With r2SCAN, we obtain for Ta<sub>2</sub>Pd<sub>3</sub> (001) (I4/mmm) a surface energy of 1.2 J/m2.

Calculations on Ta<sub>6</sub>S (100) (C2/c) with r2SCAN yield a surface energy of 2.2 J/m2.

Calculations on HfZrO<sub>4</sub> (10-2) (P2<sub>1</sub>) with r2SCAN+rVV10 yield a surface energy of 1.8 J/m2.

With r2SCAN+U, we obtain for the (011) surface of Cu2CoTeO6 (I212121) a surface energy of 1.1 J/m2.

With r2SCAN+rVV10, we obtain for cubic K<sub>2</sub>Sn<sub>2</sub>O<sub>3</sub> (110) a surface energy of 0.7 J/m2.

Calculations on the (10-11) surface of CuPt-ordered InGaP2 (R3m) with r2SCAN (remark: may be polar) yield a surface energy of 0.9 J/m2.

Calculations on double perovskite Ca<sub>2</sub>AlNbO<sub>6</sub> (11-1) with r2SCAN yield a surface energy of 1.4 J/m2.

With r2SCAN, we obtain for LuIn<sub>3</sub>Al<sub>8</sub>Sb<sub>12</sub> (-411) (P1) a surface energy of 0.6 J/m2.